Simulation summary

ωB97M-V//ωB97X-D3(BJ) predicts that the gas-phase dissociative electron attachment e⁻ + Zr(iPr)(OMe)3 → Zr(iPr)(OMe)2 + OCH3⁻ (remark: not checked against measurements) has a thermochemical threshold at 0 K of 3.58 eV. r2SCAN-D4//ωB97X-D3(BJ) gives the reaction Re(OH)₂(g) + e⁻ → Re(OH)⁻(g) + OH(g) (remark: not checked against measurements; includes a large, rough spin-orbit shift; a ground state's spin is unsure) a thermochemical threshold at 0 K of 3.90 eV. CCSD(T)//ωB97X-D3(BJ) predicts that the gas-phase ion-pair formation e⁻ + AlMeCl2 → AlCl2⁻ + CH3⁺ + e⁻ (remark: not checked against measurements) has a thermochemical threshold at 0 K of 11.04 eV. PBE0-D3(BJ)//ωB97X-D3(BJ) predicts that the gas-phase dissociative ionization e⁻ + InHMeCl → InHCl⁺ + CH3 + 2 e⁻ (remark: not checked against measurements) has a thermochemical threshold at 0 K of 10.00 eV. PBE0-D3(BJ)//ωB97X-D3(BJ) gives the gas-phase ion-pair formation e⁻ + Ni(dmap) → Ni⁻ + dmap⁺ (rearranged) + e⁻ (dmap: 1-dimethylamino-2-propoxo) (remark: not checked against measurements; the double hybrid and the other functionals disagree) a thermochemical threshold at 0 K of 7.38 eV. PBE0-D3(BJ)//ωB97X-D3(BJ) predicts that dissociative ionization of gaseous PbF₄ into PbF₃ + F⁺ + 2 e⁻ by electron impact (remark: not checked against measurements) has a thermochemical threshold at 0 K of 20.31 eV. r2SCAN-D4//ωB97X-D3(BJ) predicts that the process e⁻ + SiF₃(OSiH₃) → SiF₃ + SiH₃O⁻ (dissociative attachment, gas phase) (remark: not checked against measurements) has a thermochemical threshold at 0 K of 2.77 eV. B2GP-PLYP-D3(BJ)//ωB97X-D3(BJ) gives the gas-phase ion-pair formation e⁻ + CHClBr2 → CHBr2⁺ + Cl⁻ + e⁻ (remark: not checked against measurements) a thermochemical threshold at 0 K of 7.62 eV. CCSD(T)//ωB97X-D3(BJ) predicts that the gas-phase ion-pair formation e⁻ + InCl2(OEt) → InCl2⁻ + OEt⁺ (rearranged) + e⁻ (remark: not checked against measurements) has a thermochemical threshold at 0 K of 5.99 eV. ωB97M-V//ωB97X-D3(BJ) predicts that the gas-phase dissociative ionization e⁻ + InH2(NHMe) → InH2⁺ + NHMe + 2 e⁻ (remark: not checked against measurements) has a thermochemical threshold at 0 K of 9.62 eV. PBE0-D3(BJ)//ωB97X-D3(BJ) predicts that the gas-phase ion-pair formation e⁻ + ZnEt(SH) → ZnEt⁺ + SH⁻ + e⁻ (remark: not checked against measurements) has a thermochemical threshold at 0 K of 8.39 eV. r2SCAN-D4//ωB97X-D3(BJ) gives the gas-phase dissociative electron attachment e⁻ + GeMe(OMe) → Ge(OMe) + CH3⁻ (remark: not checked against measurements) a thermochemical threshold at 0 K of 2.73 eV.